According to r²SCAN+SOC, intermetallic Nb₂Mo (space group I4/mmm) has a formation energy per atom of -0.1 eV per atom. At the DFT-PBEsol level, potassium silver rhodium hydride (K₂AgRhH₆) (space group P3̄m1) (on the lattice of Rb2AgRhH6) shows a min. optical phonon freq. at Γ (imag. as negative) of -28.46 cm^-1. At the PET-OMat-S (machine-learned potential) level, Br1 I5 Mn1 Na2 (space group I4mm) shows a min. optical phonon freq. at Γ (imag. as negative) of -27.11 cm^-1. According to DFT-PBEsol, RbCdInCl6 (space group P312) has a min. optical phonon freq. at Γ (imag. as negative) of 46.10 cm^-1, a one-third of the trace of the high-frequency dielectric tensor of 2.831, a directionally averaged long-wavelength refractive index of 1.683 and an extraordinary minus ordinary refractive index of -0.125.